Relaxed structures from a DFT study of the aqueous cleavage of the Si-O bond of Si(OSiH3)3-OH (a cluster model of SiO2) by water (helped by ethylenediamine); 3 further explicit waters

They can include metastable forms and fragments. Learned potentials proposed many of the starting structures.

The reactants' complex (2 C, 26 H, 2 N, 8 O and 4 Si atoms, singlet), relaxed in B3LYP-D4 in a continuum of water:
42
pbc="F F F"
Si 2.001 -1.866 2.15
O 1.212 -2.101 0.725
Si 0.959 -1.379 -0.729
O -0.338 -2.153 -1.362
Si -1.465 -2.122 -2.557
O 2.246 -1.764 -1.681
Si 3.541 -1.067 -2.416
O 0.764 0.191 -0.6
O -0.489 1.552 -2.489
N -0.85 1.306 1.275
C -1.714 0.355 2.022
C -2.606 -0.468 1.105
N -3.588 0.359 0.393
O -2.54 2.606 -0.884
O 1.382 2.383 2.752
O 2.688 1.682 0.455
H 3.439 -1.597 1.903
H 1.414 -0.721 2.885
H 1.857 -3.099 2.958
H -0.829 -1.81 -3.861
H -2.5 -1.104 -2.26
H -2.098 -3.46 -2.622
H 4.502 -0.564 -1.403
H 4.2 -2.098 -3.251
H 3.108 0.064 -3.274
H -4.09 -0.212 -0.29
H 0.129 2.209 -2.842
H -1.402 2.014 0.768
H -0.185 1.793 1.91
H -0.251 0.814 0.547
H -1.052 -0.312 2.59
H -2.314 0.934 2.741
H -1.984 -0.988 0.361
H -3.08 -1.249 1.725
H -4.293 0.707 1.047
H 1.994 1.099 0.028
H -2.96 1.784 -0.5
H -1.843 2.27 -1.493
H 0.032 1.044 -1.799
H 1.945 2.122 1.978
H 1.589 1.73 3.438
H 3.468 1.117 0.555

The products' complex (2 C, 26 H, 2 N, 8 O and 4 Si atoms, singlet), relaxed in B3LYP-D4 in a continuum of water:
42
pbc="F F F"
Si 3.524 0.553 0.965
O 2.683 -0.441 -0.03
Si 1.261 -1.189 -0.378
O 0.695 -1.824 1.028
Si 1.091 -2.676 2.374
O 1.653 -2.466 -1.334
Si 2.326 -2.904 -2.766
O -2.147 2.866 -1.093
O 0.196 -0.225 -1.042
N -2.149 0.268 0.202
C -2.204 0.15 1.687
C -1.636 1.359 2.413
N -0.206 1.57 2.159
O -1.108 -0.879 -3.223
O -3.021 1.155 -3.165
O 0.418 2.385 -0.412
H 3.739 1.862 0.304
H 2.79 0.762 2.238
H 4.839 -0.066 1.257
H 0.137 -2.314 3.448
H 1.001 -4.132 2.103
H 2.473 -2.346 2.805
H 1.801 -4.238 -3.139
H 3.802 -2.975 -2.632
H 1.985 -1.923 -3.826
H -1.174 2.828 -0.874
H -1.185 0.072 -0.212
H -2.332 0.452 -3.201
H -2.426 1.212 -0.124
H -2.79 -0.404 -0.233
H -3.258 0.031 1.972
H -1.668 -0.768 1.964
H -1.855 1.206 3.486
H -2.182 2.265 2.101
H 0.327 0.737 2.421
H -2.44 3.766 -0.886
H -0.563 -0.651 -2.409
H -0.49 -0.812 -3.966
H 0.139 2.321 2.761
H -2.706 1.782 -2.482
H 0.44 1.476 -0.808
H 0.223 2.156 0.545

An intermediate (2 C, 26 H, 2 N, 8 O and 4 Si atoms, singlet), relaxed in B3LYP-D4 in a continuum of water:
42
pbc="F F F"
Si 1.384 -3.207 1.195
O 0.236 -2.053 0.956
Si -0.064 -1.055 -0.347
O 1.143 -1.846 -1.329
Si 2.429 -1.415 -2.227
O -1.29 -1.399 -1.426
Si -1.302 -2.219 -2.851
O 0.703 0.416 -0.412
O -0.768 0.542 3.151
N -2.954 1.431 -0.483
C -2.15 2.353 -1.305
C -1.356 3.334 -0.45
N -0.446 2.663 0.494
O 1.845 -0.132 3.463
O 2.943 0.665 1.108
O -1.461 -0.337 0.725
H 1.194 -4.375 0.301
H 1.23 -3.666 2.598
H 2.76 -2.681 1.027
H 3.574 -0.974 -1.384
H 2.119 -0.318 -3.182
H 2.868 -2.599 -3.011
H -0.413 -1.6 -3.866
H -2.696 -2.161 -3.358
H -0.923 -3.642 -2.675
H 0.266 3.32 0.816
H -1.261 0.069 3.838
H -3.583 1.956 0.131
H 0.243 1.258 -0.065
H -3.557 0.864 -1.084
H -1.463 1.747 -1.916
H -2.782 2.935 -1.999
H -2.057 4.01 0.074
H -0.753 3.96 -1.126
H -0.948 2.366 1.333
H -1.199 -0.019 1.633
H 2.292 0.35 4.174
H 2.303 0.151 2.629
H 0.184 0.304 3.307
H 3.615 0.053 0.77
H 2.17 0.556 0.496
H -2.074 0.392 0.278

An intermediate (2 C, 26 H, 2 N, 8 O and 4 Si atoms, singlet), relaxed in B3LYP-D4 in a continuum of water:
42
pbc="F F F"
Si -2.934 1.023 -0.63
O -1.317 0.819 -0.514
Si -0.199 -0.393 -1.227
O 0.909 -1.571 -1.975
Si 2.356 -1.269 -2.675
O 0.723 0.85 -1.891
Si 0.498 2.436 -2.228
O 0.242 -0.934 0.3
O 2.361 0.541 1.277
N -1.198 -0.426 2.537
C -0.564 0.552 3.431
C -0.675 1.972 2.904
N -0.028 2.141 1.571
O 1.026 -3.503 0.87
O 0.225 -4.191 -1.785
O -1.508 -1.061 -2.043
H -3.384 1.32 -2.015
H -3.285 2.192 0.223
H -3.7 -0.147 -0.127
H 2.963 -2.592 -2.988
H 2.252 -0.522 -3.955
H 3.298 -0.547 -1.779
H -0.79 2.678 -2.925
H 1.606 2.854 -3.122
H 0.546 3.281 -1.009
H 0.937 1.745 1.551
H 1.722 -0.099 0.883
H -2.195 -0.219 2.433
H -1.148 -1.355 2.96
H -0.359 -0.681 1.074
H 0.498 0.28 3.542
H -1.007 0.552 4.442
H -1.727 2.275 2.795
H -0.186 2.664 3.603
H 0.035 3.133 1.32
H -0.563 1.662 0.803
H 0.805 -3.956 0.032
H 0.779 -2.566 0.678
H 2.942 0.792 0.542
H 0.476 -3.24 -1.917
H 0.832 -4.691 -2.349
H -1.263 -1.799 -2.618

An intermediate (2 C, 26 H, 2 N, 8 O and 4 Si atoms, singlet), relaxed in B3LYP-D4 in a continuum of water:
42
pbc="F F F"
Si -0.471 -1.087 -3.844
O 0.249 -0.784 -2.397
Si -0.351 -0.804 -0.838
O -0.338 -2.216 0.054
Si -1.539 -3.289 0.389
O -1.987 -1.08 -1.384
Si -3.384 -0.249 -1.456
O 1.458 -0.62 -0.321
O -2.149 0.38 2.246
N 0.977 2.154 1.277
C 1.823 3.13 0.575
C 2.983 2.483 -0.168
N 2.539 1.549 -1.218
O 1.981 -0.805 2.3
O -0.743 0.622 -0.082
O -0.363 -1.129 3.638
H 0.587 -0.95 -4.877
H -1.55 -0.117 -4.157
H -1.02 -2.464 -3.912
H -2.713 -2.646 1.026
H -0.968 -4.265 1.352
H -1.979 -4.032 -0.818
H -4.002 -0.08 -0.113
H -3.216 1.103 -2.053
H -4.338 -1.011 -2.304
H 1.638 -0.696 0.657
H -1.72 0.463 1.358
H -2.996 -0.058 2.075
H 1.545 1.576 1.902
H 0.311 2.647 1.876
H 1.19 3.682 -0.142
H 2.25 3.878 1.267
H 3.611 1.92 0.543
H 3.609 3.29 -0.587
H 1.913 0.276 -0.678
H 3.34 1.255 -1.782
H 1.136 -0.961 2.799
H 2.533 -1.579 2.488
H 1.899 2.021 -1.863
H -0.017 1.172 0.38
H -1.062 -0.628 3.142
H -0.668 -2.049 3.65
